DFT results

- MnCo5Al6 [Cmmm], (100) surface: PET-MAD, on structures that it relaxed and DFT didn't (remark: on (100), N next to Al and Mn, H to Co and Mn) NH3 dissociation final-state energy EFS (adjacent fragments, ML potential energies and geometries) -1.68 eV
- TlPt2Se3 [#164]: HSE06 calculated lowest direct bandgap 0.88 eV, calculated SOC-corrected band gap 0.50 eV
- Sr16Ni15RhO48 [#8]: r²SCAN+U (remark: the magnetic order is undecided) magnetic moment per atom 0.0 μB per atom
- Fe3Te4 [#148]: r²SCAN bulk elastic modulus 35 GPa
- Sr2PtTiO6 [#87], Li(i): the study of a defect (r²SCAN, against HSE06's band edges) defect formation energy at mid-gap under the most favorable growth conditions 2.40 eV, interstitial formation energy at mid-gap (elemental reference) -0.49 eV
- Hg4CdTeS4 [#119]: r²SCAN+rVV10 atomic volume 27 Å³ per atom
- Ag3PO4 [#218]: r²SCAN theoretical density 6.37 g/cm³, E_hull (compound itself excluded from the hull) 12 meV atom⁻¹, E_coh 4.14 eV per atom [lab value: density = 6.37 g/cm³ (cubic, 298 K)]
- CsCdInF6 [#74]: r²SCAN enthalpy of formation -2.8 eV per atom
- ZnMnTeO6 [#149]: r²SCAN+U+rVV10 theoretical density 5.99 g/cm³, E_hull (compound itself excluded from the hull) -9 meV atom⁻¹
- GaGeO3 [P-31m]: QSGW with the vertex vertex-corrected QSGW band gap 5.57 eV, Eg^dir (QSGW + vertex) 5.65 eV
- Tl2Cu2S3 [#62], (100) surface: r²SCAN γ_surf 0.3 J/m²
- CdAs2 [#98]: HSE06 calculated lowest direct bandgap 1.50 eV